Mo/o-Hf0.5Zr0.5O2/Mo stack in short circuit ((001)-oriented Pca2_1 film, (110)-oriented metal), 8 cation planes thick, ordered alloy, bcc Mo strained to fit the film, abrupt single-domain model, polarization counted from cubic fluorite, polarized from bottom to top, with one O vacancy between cation planes 1 and 2 from the bottom, on a site that is threefold in the bulk, one per 79 Å², neutral cell by PBEsol with a finer k-mesh on r2SCAN+rVV10 geometries (remark: not checked against measurements) → vacancy formation energy E_f (O2 reference at 0 K, no correction) 5.51 eV
interstitial hydrogen near the interface of a pseudomorphic Si0.75Ge0.25 layer on Si(001), 1.3 Å on the Si side of interface 1, coordinated by 2 Si at charge +1 and by 1 Si at charge -1 by TASK (remark: one site in one model; the same calculation in HSE06 missed its lab check) → spacing of the (q/q−1) and (q+1/q) charge transition levels, U_eff = ε(q/q−1) − ε(q+1/q), at q = 0 -0.16 eV
wurtzite AlN with Fe on 4.17% of the cation sites, stress-free, one quasi-random Al46Fe2N48 cell by DFT (r2SCAN) (remark: not checked against measurements) → a-axis lattice constant 3.112 angstrom, c-axis lattice parameter 4.988 angstrom
O solute at the Σ17 (530)[001] symmetrical tilt GB in bcc Mo, solute at its minimum-energy site, area per solute 0.87 nm² by DFT (r2SCAN) → d_min(O-Mo) at the O solute 2.01 angstrom, Bader charge on the O solute atom -1.24 e, Voronoi volume of the O solute 11.0 Å^3
gas-phase DEA channel TeH(CH=CH2) + e⁻ → TeH⁻ + C2H3 by PBE0-D3(BJ)//ωB97X-D3(BJ) (remark: not checked against measurements) → thermochemical threshold at 0 K 0.59 eV
•Si≡SiO2 dangling-bond center close to the interface between SiO2 and (110)-oriented Si0.75Ge0.25 biaxially strained to Si, 1.4 Å into the amorphous SiO2 from interface 1, total charge +1, reaction: Si-H → bare Si + H in a nearby bond by hybrid DFT (HSE06) (remark: one path at one site in one model; this method missed its lab check) → energy of the transition state relative to the neutral passivated site alone and a hole at the valence edge of Si0.75Ge0.25 2.97 eV, energy of the final state relative to the neutral passivated site alone and a hole at the valence edge of Si0.75Ge0.25 2.48 eV
non-crystalline In-Zn oxide of metal composition In:Zn = 1:3, In atom (bonded to 6 O; 3.74 Å from the defect) at interstitial H (charge +1; as a hydroxyl; nearest metals Zn at 2.5 Å, Zn at 2.5 Å, Zn at 2.5 Å, Zn at 2.6 Å and Zn at 2.7 Å) by DFT (r2SCAN) (remark: such values missed their lab check, which had only other elements; a learned potential made the glass) → quadrupole coupling constant C_Q of ¹¹⁵In -205 MHz, asymmetry η_Q of the quadrupole coupling tensor 0.80
gas-phase dissociative electron attachment e⁻ + SiH2(NMe2)2 → SiH(NMe2)2⁻ + H by ωB97M-V//ωB97X-D3(BJ) (remark: not checked against measurements) → thermochemical threshold at 0 K 2.83 eV